O4 Pb2 Sn1 (I4/mmm), at 12 GPa by evGW0@PBEsol => calculated lowest direct band-gap energy E_dir 2.729 eV
Se1 Te1 Zr1 (I212121), -0.5% strain applied along the [010] axis by evGW0@r2SCAN => calculated lowest direct band-gap energy E_dir 2.680 eV, median energy of optical excitations 5.125 eV
B1 F15 O3 Te3 (P63/m), ε_biax = +3% in the (0001) plane, all other strains zero by HSE06+D3 => calculated lowest direct band-gap energy E_dir 6.471 eV, elastic strain energy 0.874 meV per atom, average in-plane stress (σ_xx + σ_yy)/2 (tensile > 0) 0.824 GPa
Al1 Bi1 Cd2 O6 (R3) by HSE06 => calculated lowest direct band-gap energy E_dir 1.978 eV
R-Nb2O5 (C2/m), +0.75% biaxial strain in the (100) plane by PBEsol => calculated lowest direct band-gap energy E_dir 2.945 eV [measured: unstrained Nb2O5 (orthorhombic, Pbam): band gap = 3.5 eV]
Br5 Cs2 Li2 Na1 (P1), +1.5% strain applied along the [100] axis by evGW0@r2SCAN (remark: doubtful: the cell's symmetry or starting geometry may have kept it from a lower structure) => calculated lowest direct band-gap energy E_dir 7.051 eV
ordered MgSe0.5Te0.5 (P-4m2) by PBEsol => calculated lowest direct band-gap energy E_dir 1.882 eV
In1 Nb2 Rh2 Sb1 (I-42d) by HSE06 => calculated lowest direct band-gap energy E_dir 0.859 eV, shear modulus (VRH average) 71.99 GPa, polycrystalline Young's modulus (Hill) 189.9 GPa, C11 267.5 GPa, C12 128.0 GPa, C13 129.2 GPa
V2MoO8 (Cmm2), +1.5% uniaxial strain along [100] by PBEsol+U => calculated lowest direct band-gap energy E_dir 1.613 eV
Ba2 Bi2 O5 (Ima2), (001) plane strained biaxially by -3% by TASK => calculated lowest direct band-gap energy E_dir 2.652 eV
B1 Ga1 P2 (P3m1), (11-20) plane strained biaxially by -1.6% by HSE06 => calculated lowest direct band-gap energy E_dir 1.113 eV
Cu4 Ge1 Hg2 S4 Se4 Si1 (P1), at 4 GPa by BLYP => calculated lowest direct band-gap energy E_dir 0.288 eV
Ba3 Mg4 Sb6 Zn2 (P31m), ε = -2.4% along [11-20], all other strain components zero by r2SCAN => calculated lowest direct band-gap energy E_dir 1.023 eV
Al3 As4 In2 P1 (Imm2) by evGW@r2SCAN => calculated lowest direct band-gap energy E_dir 2.013 eV
Cs2InCl5 (P4/mmm), +0.5% uniaxial strain along [100] by MN12-SX => calculated lowest direct band-gap energy E_dir 3.828 eV
Pt2 Se6 Zr1 (C2/m), ε_biax = +2.4% in the (001) plane, all other strains zero by HSE06+D3 => calculated lowest direct band-gap energy E_dir 1.316 eV, m_h* (harmonic average over directions) 0.512 m₀